| Compound | Symmetry | Case | Functional | Result |
|---|---|---|---|---|
| HfScGe4 | Amm2 | - | r²SCAN | mean atoms-in-molecules (AIM) basin volume for Sc 11.1 Å³; mean atoms-in-molecules (AIM) basin volume for Hf 14.4 Å³; mean atoms-in-molecules (AIM) basin volume for Ge 20.7 Å³ |
| Sr4GeN4 | P21/c | - | r²SCAN | number of 4s electrons per germanium atom in filled states 1.0; mean energy of the filled germanium 4s states measured from the valence band edge -9.08 eV; number of 4p electrons per germanium atom in filled states 1.3; mean energy of the filled germanium 4p states measured from the valence band edge -2.82 eV; number of 2p electrons per nitrogen atom in filled states 4.6; mean energy of the filled nitrogen 2p states measured from the valence band edge -1.20 eV |
| Ga4Rh2NiCa | R-3m | - | r²SCAN | atomic volume 16.5 Å³ per atom |
| Cu4PdLa | F-43m | - | r²SCAN | optical dielectric constant (real part, 633 nm) 2.0; ε2 at 633 nm 18 |
| AuCu3Sr2Sb4 | P-4m2 | - | r²SCAN | wavelength at the reflectance minimum 680 nm; reflectivity at the dip wavelength 35 % |
| Al2Se2S | C2/m | - | r²SCAN+rVV10 | energy above the ground-state hull 58 meV/atom; cohesion energy 4.22 eV atom⁻¹; density 3.57 g/cm3 |
| AlIr4Sr2Si3 | P-4m2 | - | r²SCAN | average Sr Bader charge 1.38 e; average Ir Bader charge -1.84 e; average Al Bader charge 1.98 e; average Si Bader charge 0.87 e |
| IrRuCa2O6 | C2/m | - | r²SCAN | hole effective mass along b 1.7 m0; mh at 22° to [001] 11 m0 |
| ZnPtSr2N | P21/m | - | r²SCAN | electronic DOS at the Fermi energy 0.36 per eV per atom |
| NbAgS4 | P1 | - | HSE | computed minimum direct band gap 2.00 eV; computed band gap including spin-orbit coupling 1.95 eV |
| SnRh2SrSb | P4/nmm | 121Sb Mössbauer spectrum | r²SCAN | Sb Mössbauer isomer shift with respect to InSb 1.78 mm/s; Mössbauer quadrupole coupling of antimony 2.24 mm/s; principal EFG component Vzz at the Sb site -5.10 ×10²¹ V/m²; Sb quadrupolar asymmetry parameter ηQ 0.00 |
| Sn2K | P63/mmc | - | r²SCAN | small-sphere absorption in water over the 400–700 nm range 23 μm²/μm³; small-sphere absorption in water over the 700–1350 nm range 3.8 μm²/μm³ |
| CaLa2Rh | R3m | - | r²SCAN | atomic volume 36.7 Å³ per atom |
| CuAg2CaBa2F14 | C2/c | - | r²SCAN shifted to the HSE06 gap | computed onset energy in excess of the band gap Eg 0.01 eV; threshold energy for direct absorption of 10 per micrometer 0.90 eV; direct contribution to the absorption coefficient at 589 nm 15 per μm; photovoltaic efficiency limit of a 0.5 μm film from direct optical transitions 23.7 % |
| PuPaBa2O6 | P21/c | - | r²SCAN | magnetization M 0.50 μB/atom |
| ZnCuLaAs2 | P3m1 | - | r²SCAN | modulus of elasticity in shear 20.4 GPa; elastic modulus 56.5 GPa; Poisson's ratio ν 0.38; density 6.56 g/cm3; bulk modulus (K) 80.0 GPa; A^U 21 |